Computed values

PET-OMat-S (machine-learned potential) predicts that Al2GaInP3As (Cm) has a formation energy of -0.44 eV/atom. HSE06 predicts that SnCuTa (P6_3/mmc) has a formation energy of 0.12 eV/atom. HSE06 gives Ca2NCl (calcium nitride chloride) (R-3m) (remark: doubtful: it includes the strain energy of another functional's geometry) a formation energy of -1.62 eV/atom. r²SCAN+D3(BJ) predicts that Sr2GeO4 (strontium orthogermanate) (Fddd) has a formation energy of -2.77 eV/atom. r²SCAN+rVV10 predicts that Tl2H2TeSe (P-1) (remark: doubtful: it includes the strain energy of another functional's geometry) has a formation energy of -0.09 eV/atom. HSE06 gives Sn2GaAlZn4Ba2 (Amm2) a formation energy of -0.39 eV/atom. rVV10 predicts that GeHgSe2 (R3m) has a formation energy of -0.03 eV/atom. PBEsol predicts that IrTiSc (P-62m) has a formation energy of -0.71 eV/atom. AM05 predicts that Ag2MgBa3 (P4/mmm) has a formation energy of -0.09 eV/atom. optB88-vdW gives ZnW (P2_1/m) (remark: doubtful: it includes the strain energy of another functional's geometry) a formation energy of 0.21 eV/atom. r²SCAN+SOC gives Al3InSe4 (Pm-3m) a formation energy of -0.41 eV/atom. SevenNet-l3i5 (machine-learned potential) predicts that Ti4C3Si (Pmm2) (remark: doubtful: it relaxed to a cell whose proportions differ from the given one's by over 8%) has a formation energy of -0.29 eV/atom. SCAN+rVV10 gives SnSi5 (Imm2) a formation energy of 0.08 eV/atom. LDA predicts that MoTa2Si6 (C222) has a formation energy of -0.55 eV/atom. HSE06 gives GaLa4PS2 (P2/m) a formation energy of -1.76 eV/atom. r2SCAN gives Y2AgAl7 (P-4m2) a formation energy of -0.33 eV/atom. r²SCAN+D4 predicts that ordered HgS0.5Se0.5 (I-42d) has a formation energy of -0.25 eV/atom. r2SCAN gives WP (P63/mmc) (started as wurtzite) a formation energy of 0.26 eV/atom. PBEsol predicts that MgZrF6 (magnesium fluorozirconate) (C2/m) has a formation energy of -3.69 eV/atom. PET-OMAD-S (machine-learned potential) gives GaAl2BP4 (Amm2) a formation energy of -0.32 eV/atom. N12 predicts that Sn2Li2KCsS4 (Cm) (remark: doubtful: it includes the strain energy of another functional's geometry) has a formation energy of -0.86 eV/atom. r²SCAN-L predicts that Al2CuNiCo (P3m1) has a formation energy of -0.26 eV/atom. SevenNet-l3i5 (machine-learned potential) predicts that Zn4Ni2Y (I4/mmm) has a formation energy of -0.33 eV/atom. r²SCAN+D3(BJ)-ATM gives Hg2SiGePAs3 (P1) a formation energy of -0.03 eV/atom. LDA gives CdSrICl3 (R3m) (remark: doubtful: it includes the strain energy of another functional's geometry) a formation energy of -1.70 eV/atom. PET-OMat-S (machine-learned potential) predicts that GaCuTa4 (I422) has a formation energy of -0.08 eV/atom. r²SCAN+rVV10 gives Hg3ZnS3Te (Pm) a formation energy of -0.36 eV/atom. PBEsol gives ZrGe5N8 (R-3m) (remark: doubtful: two programs disagree under PBEsol) a formation energy of -0.23 eV/atom. r2SCAN predicts that ordered In0.5Al0.5Sb (Pmmn) has a formation energy of 0.03 eV/atom. r2SCAN gives ordered Cd0.125Zn0.875Te (P3m1) a formation energy of -0.55 eV/atom. HSE06 predicts that AlRu4Ti5 (P4/mmm) has a formation energy of -0.85 eV/atom. HSE06 gives Ga2ZrGe (I4/mmm) (remark: doubtful: it includes the strain energy of another functional's geometry) a formation energy of -0.46 eV/atom.